{"compound": "MnFeAl2", "space_group": "P4/mmm", "system": "+1% biaxial strain in the (100) plane", "method": "r2SCAN meta-GGA", "frequency of the lowest Γ-point optical mode (negative values denote imaginary frequencies) [cm-1]": 161.2}
{"compound": "Ga4SiO8", "space_group": "C2/m", "method": "DFT (PBEsol)", "frequency of the lowest Γ-point optical mode (negative values denote imaginary frequencies) [cm-1]": 103.6, "direction-averaged optical dielectric constant": 3.784, "isotropically averaged refractive index n(λ → ∞)": 1.945}
{"compound": "CaAu3SnGe", "space_group": "P-6m2", "method": "HSE06 hybrid DFT", "frequency of the lowest Γ-point optical mode (negative values denote imaginary frequencies) [cm-1]": -29.39}
{"compound": "RbKNaAs", "space_group": "F-43m", "method": "MACE-MPA-0 (machine-learned potential)", "frequency of the lowest Γ-point optical mode (negative values denote imaginary frequencies) [cm-1]": 71.36}
{"compound": "PbSnS2", "space_group": "C2/m", "method": "r2SCAN meta-GGA", "frequency of the lowest Γ-point optical mode (negative values denote imaginary frequencies) [cm-1]": -68.76}
{"compound": "TiSi3C4", "space_group": "R3m", "method": "PET-OMat-S (machine-learned potential)", "frequency of the lowest Γ-point optical mode (negative values denote imaginary frequencies) [cm-1]": 108.8}
{"compound": "WPt2", "space_group": "I4/mmm", "method": "r2SCAN meta-GGA", "frequency of the lowest Γ-point optical mode (negative values denote imaginary frequencies) [cm-1]": 62.32}
{"compound": "stannite Cu2CdSnS4", "system": "pressure: 3 GPa", "method": "PET-MAD-S 1.6 (machine-learned potential)", "frequency of the lowest Γ-point optical mode (negative values denote imaginary frequencies) [cm-1]": 55.83}
{"compound": "LiScSe2", "space_group": "P-3m1", "method": "DFT (PBEsol)", "frequency of the lowest Γ-point optical mode (negative values denote imaginary frequencies) [cm-1]": 130.2, "direction-averaged optical dielectric constant": 9.017, "isotropically averaged refractive index n(λ → ∞)": 3.003}
{"compound": "WPdPt", "space_group": "Cmcm", "system": "+3.6% biaxial strain parallel to (100)", "method": "HSE06 hybrid DFT", "frequency of the lowest Γ-point optical mode (negative values denote imaginary frequencies) [cm-1]": 69.64}
{"compound": "Cd3ZnS4", "space_group": "P-4m2", "method": "r2SCAN meta-GGA", "frequency of the lowest Γ-point optical mode (negative values denote imaginary frequencies) [cm-1]": 46.44, "lattice thermal conductivity at 300 K, averaged over x, y and z [W/(m K)]": 9.549, "κ_lat ⊥ c at 300 K [W/(m K)]": 10.07, "κph ∥ c at 300 K [W/(m K)]": 8.499, "κl,avg (300 K, no isotope scattering) [W/(m K)]": 9.935}
{"compound": "Sr3Bi2Se6", "space_group": "R-3m", "system": "uniaxial [1-100] strain of -0.5%", "method": "r2SCAN+D3(BJ)", "frequency of the lowest Γ-point optical mode (negative values denote imaginary frequencies) [cm-1]": 22.83}
{"compound": "K2CdZnP2", "space_group": "P-6m2", "method": "DFT (PBEsol)", "frequency of the lowest Γ-point optical mode (negative values denote imaginary frequencies) [cm-1]": 53.93}
{"compound": "Ba2PI", "space_group": "R3m", "method": "DFT (PBEsol)", "frequency of the lowest Γ-point optical mode (negative values denote imaginary frequencies) [cm-1]": 54.13, "lattice thermal conductivity at 300 K, averaged over x, y and z [W/(m K)]": 1.396, "κ_lat ⊥ c at 300 K [W/(m K)]": 1.630, "κph ∥ c at 300 K [W/(m K)]": 0.928, "κl,avg (300 K, no isotope scattering) [W/(m K)]": 1.398}
{"compound": "LaInS2", "space_group": "R-3m", "method": "DFT (PBEsol)", "frequency of the lowest Γ-point optical mode (negative values denote imaginary frequencies) [cm-1]": 46.64}
{"compound": "TaNb5C3", "space_group": "R3", "method": "PET-MAD-S 1.6 (machine-learned potential)", "frequency of the lowest Γ-point optical mode (negative values denote imaginary frequencies) [cm-1]": 131.9}
{"compound": "In2Al2P3Sb", "space_group": "R3m", "method": "PET-MAD-S 1.6 (machine-learned potential)", "frequency of the lowest Γ-point optical mode (negative values denote imaginary frequencies) [cm-1]": 40.81}
{"compound": "Sr2ScAg3", "space_group": "P4/mmm", "method": "PET-OMat-S (machine-learned potential)", "frequency of the lowest Γ-point optical mode (negative values denote imaginary frequencies) [cm-1]": 45.96}
{"compound": "Pt3Se4Te2", "space_group": "P3m1", "system": "+1.6% uniaxial strain along [11-20], other dimensions held", "method": "rVV10", "frequency of the lowest Γ-point optical mode (negative values denote imaginary frequencies) [cm-1]": 26.47}
{"compound": "AgCuCdSiS4", "space_group": "I-4", "method": "DFT (PBEsol)", "frequency of the lowest Γ-point optical mode (negative values denote imaginary frequencies) [cm-1]": 44.82}
{"compound": "Ag2P2O7", "space_group": "C2/m", "method": "MACE-MPA-0 (machine-learned potential)", "frequency of the lowest Γ-point optical mode (negative values denote imaginary frequencies) [cm-1]": 19.18}
{"compound": "antiperovskite Mn4N", "space_group": "Pm-3m", "method": "MACE-MPA-0 (machine-learned potential)", "frequency of the lowest Γ-point optical mode (negative values denote imaginary frequencies) [cm-1]": 118.2}
{"compound": "CsHSe", "space_group": "P21/m", "method": "r2SCAN+D3(BJ)-ATM", "frequency of the lowest Γ-point optical mode (negative values denote imaginary frequencies) [cm-1]": 19.79, "direction-averaged optical dielectric constant": 2.906, "isotropically averaged refractive index n(λ → ∞)": 1.705}
{"compound": "Mg3SnS4", "space_group": "P4/mmm", "method": "HSE06 hybrid DFT", "frequency of the lowest Γ-point optical mode (negative values denote imaginary frequencies) [cm-1]": 69.01}